DFT results

Calculations on AlGaGeHf(112) in I-4m2 with r²SCAN yield a surface formation energy of 0.83 J/m^2.